DFT results

crystal  space group  system  functional  remark  result
ordered Hf0.25Ti0.75Si  Pmc21  -  r2SCAN+rVV10  -  density of states within about 0.4 eV of the Fermi energy 0.346 states/eV per atom
Fe3Pt4Ni5  P-4m2  neutral Pt vacancy (next to 4 Fe and 8 Ni), 48-atom cell  DFT (PBEsol)  -  density of states within about 0.4 eV of the Fermi energy 0.922 states/eV per atom; spin polarization ratio near the Fermi energy -54.94 %; net spin magnetization integrated over the cell 55.77 Bohr magnetons; largest local spin magnetic moment μ_spin 3.103 Bohr magnetons
Zr2Si (dizirconium silicide)  I4/mcm  -  TM  -  density of states within about 0.4 eV of the Fermi energy 0.582 states/eV per atom
FePd2Ni7  P2/m  Cu substituting for Pd (Cu_Pd), 1 in every 6 substituted  DFT (PBEsol)  -  density of states within about 0.4 eV of the Fermi energy 1.256 states/eV per atom; spin polarization ratio near the Fermi energy -55.11 %; net spin magnetization integrated over the cell 22.64 Bohr magnetons; largest local spin magnetic moment μ_spin 2.768 Bohr magnetons
Ca5MgZn2  Fmmm  neutral Zn interstitial, 32-atom cell  SG4  -  density of states within about 0.4 eV of the Fermi energy 0.929 states/eV per atom
Ru2CoCu4Al  R3m  -  DFT-LDA  -  density of states within about 0.4 eV of the Fermi energy 0.838 states/eV per atom; spin polarization ratio near the Fermi energy -15.69 %; largest local spin magnetic moment μ_spin 1.464 Bohr magnetons
TaS2 (tantalum disulfide)  -  As substituting for S (As_S) in a sheet, x_As = 12.5%  DFT (PBEsol)  doubtful: the cells may differ in a second way, such as a distortion that only some of them made, so their differences needn't come from the stated change  density of states within about 0.4 eV of the Fermi energy 0.670 states/eV per atom
Hf5Ga2C3  P-1  -  hybrid DFT (HSE06)  -  density of states within about 0.4 eV of the Fermi energy 0.213 states/eV per atom
Y8Ni  P-62m  neutral native Ni interstitial (Ni_i), 27-atom supercell  DFT (PBEsol)  -  density of states within about 0.4 eV of the Fermi energy 1.174 states/eV per atom
Sr2Ir4SnSb3  P-4m2  neutral Sb vacancy (V_Sb) (4-fold site), 30-atom supercell  DFT (r2SCAN)  -  density of states within about 0.4 eV of the Fermi energy 0.590 states/eV per atom
Cd2Ge  Fm-3m  -  hybrid DFT (HSE06)  -  density of states within about 0.4 eV of the Fermi energy 0.166 states/eV per atom
ordered Ba0.5Ca0.5Pd5  Pmmm  neutral native Ba interstitial (Ba_i), 24-atom supercell  v2-sregTM  -  density of states within about 0.4 eV of the Fermi energy 0.767 states/eV per atom
Nb4SiBi2  I4/mcm  -  hybrid DFT (HSE06)  -  density of states within about 0.4 eV of the Fermi energy 0.466 states/eV per atom
Ti2ZrMoC4  R3m  neutral Mo-on-Zr antisite, 32-atom cell  HISS  -  density of states within about 0.4 eV of the Fermi energy 0.200 states/eV per atom
MgNi4P2  P42/mnm  neutral antisite P on the Ni sublattice (P_Ni), 28-atom supercell  HISS  -  density of states within about 0.4 eV of the Fermi energy 0.324 states/eV per atom
V3PtN  Pm-3m  H substituting for N (H_N), 1 in every 7 substituted  DFT (PBEsol)  -  density of states within about 0.4 eV of the Fermi energy 0.882 states/eV per atom
Y2Ni3Cu  P63/mmc  neutral antisite Cu on the Y sublattice (Cu_Y), 36-atom supercell  optB88-vdW  -  density of states within about 0.4 eV of the Fermi energy 0.602 states/eV per atom
Ni4AuGa3  P4/mmm  neutral Au vacancy (V_Au), 32-atom supercell  r2SCAN+rVV10  -  density of states within about 0.4 eV of the Fermi energy 0.495 states/eV per atom
LaHfRh2  P4/mmm  -  HISS  -  density of states within about 0.4 eV of the Fermi energy 0.626 states/eV per atom
LaPd6Te2  Cm  -  SOGGA  -  density of states within about 0.4 eV of the Fermi energy 0.507 states/eV per atom
Mg2ZnSb2  P3m1  Ga substituting for Zn, 1 in 9  DFT (PBEsol)  -  density of states within about 0.4 eV of the Fermi energy 0.151 states/eV per atom
CaNiSi3  I4mm  neutral antisite Ni on the Ca sublattice (Ni_Ca), 25-atom supercell  HISS  -  density of states within about 0.4 eV of the Fermi energy 0.253 states/eV per atom
RhZn7  Fm-3m  neutral interstitial C (C_i), 32-atom supercell  r2SCAN+SOC  -  density of states within about 0.4 eV of the Fermi energy 0.281 states/eV per atom
SrPd4In  F-43m  -  HSEsol  -  density of states within about 0.4 eV of the Fermi energy 0.327 states/eV per atom; arithmetic mean of the Voigt and Reuss shear moduli 25.96 GPa; aggregate Young's modulus Y (VRH) 72.42 GPa; elastic stiffness coefficient c11 154.3 GPa; elastic stiffness coefficient c12 95.27 GPa; elastic stiffness coefficient c44 23.81 GPa